Calculated properties

MgZr₂N₃Cl (P4/mmm, #123) by DFT-PBEsol → bulk modulus 166 GPa
Ga₃PAsSb (P3m1, #156) by PET-OMat-S (machine-learned potential) → bulk modulus 57 GPa
Li₂AgGe (Fm3̄m, #225) by PET-OMAD-S (machine-learned potential) → bulk modulus 52 GPa
Au₂ScGaSe₄ (P3̄m1, #164) by DFT-PBE → bulk modulus 51 GPa
Ga₂CS (P3m1, #156) by DFT (LDA) → bulk modulus 99 GPa
Zr2SSe3 (P-3m1), P-3m1 order with 25% unlike pairs by GFN1-xTB (tight binding) (remark: doubtful: it relaxed to a cell whose proportions differ from the given one's by over 8%) → bulk modulus 42 GPa
wurtzite gallium(III) arsenide by GFN1-xTB (tight binding) → bulk modulus 53 GPa [lab value: GaAs (cubic, F-43m): bulk modulus = 75 GPa]
Ni₂AlAs (Pmn2₁, #31) by MACE-MPA-0 (machine-learned potential) → bulk modulus 132 GPa